We ran r²SCAN+rVV10 on MoO2Br2 adsorbed on a full inhibitor layer of acetic acid (bound by AcOH → C2H3O* + O* + ½ H2; 3.9 per nm²) on bare Mo(110) (1.54 nm² cell) and found that its shortest Mo–Mo distance between the molecule and the surface is 2.70 angstrom.